Simulation summary

HfFeIrAl (F-43m, no. 216) was studied in r²SCAN, where its ⟨q_Bader⟩(Hf) equals 1.65 e, its ⟨q_Bader⟩(Fe) equals -0.63 e, its ⟨q_Bader⟩(Ir) equals -2.89 e and its ⟨q_Bader⟩(Al) equals 1.87 e. CaCu₄Si₂ (I4/mcm, no. 140) was studied in r²SCAN, where its ⟨q_Bader⟩(Ca) equals 1.38 e, its ⟨q_Bader⟩(Cu) equals -0.23 e and its ⟨q_Bader⟩(Si) equals -0.23 e. Within r²SCAN+rVV10, C₅H₁₆ClN₂O₄PPd (P-1, no. 2) is found to have a ⟨q_Bader⟩(Cl) of -0.60 e. CeCoAl₄ (Pmma, no. 51) was studied in r²SCAN, where its ⟨q_Bader⟩(Ce) equals 1.18 e, its ⟨q_Bader⟩(Co) equals -4.12 e and its ⟨q_Bader⟩(Al) equals 0.74 e. CaAg₄In₂ (R-3m, no. 166) was studied in r²SCAN, where its ⟨q_Bader⟩(Ca) equals 1.39 e, its ⟨q_Bader⟩(Ag) equals -0.28 e and its ⟨q_Bader⟩(In) equals -0.13 e. Rb2SrPuBr6 (P21/c) was studied in r²SCAN+U, where its ⟨q_Bader⟩(Rb) equals 0.86 e, its ⟨q_Bader⟩(Sr) equals 1.59 e, its ⟨q_Bader⟩(Pu) equals 1.51 e and its ⟨q_Bader⟩(Br) equals -0.81 e. Within r²SCAN, Ti₃CSe₃ (P2₁/m, no. 11) is found to have a ⟨q_Bader⟩(Ti) of 1.64 e, a ⟨q_Bader⟩(C) of -2.07 e and a ⟨q_Bader⟩(Se) of -0.95 e. Within r²SCAN+U, KCoTeO₆ (P312, no. 149) is found to have a ⟨q_Bader⟩(K) of 0.90 e, a ⟨q_Bader⟩(Co) of 1.78 e, a ⟨q_Bader⟩(Te) of 3.38 e and a ⟨q_Bader⟩(O) of -1.01 e. Ta₂VIr (Fm-3m, no. 225) was studied in r²SCAN, where its ⟨q_Bader⟩(Ta) equals 0.91 e, its ⟨q_Bader⟩(V) equals 0.36 e and its ⟨q_Bader⟩(Ir) equals -2.19 e. BaSr₂CaCl₈ (Pmmm, no. 47) was studied in r²SCAN+rVV10, where its ⟨q_Bader⟩(Ba) equals 1.61 e, its ⟨q_Bader⟩(Sr) equals 1.65 e, its ⟨q_Bader⟩(Ca) equals 1.65 e and its ⟨q_Bader⟩(Cl) equals -0.82 e. Within r²SCAN, Mg8Ga2Ge (C2/m) is found to have a ⟨q_Bader⟩(Mg) of 1.30 e, a ⟨q_Bader⟩(Ga) of -3.60 e and a ⟨q_Bader⟩(Ge) of -3.21 e. Within r²SCAN+rVV10, CuZnCr₄Te₈ (F-43m, no. 216) is found to have a ⟨q_Bader⟩(Cu) of 0.24 e, a ⟨q_Bader⟩(Zn) of 0.57 e, a ⟨q_Bader⟩(Cr) of 1.01 e and a ⟨q_Bader⟩(Te) of -0.60 e.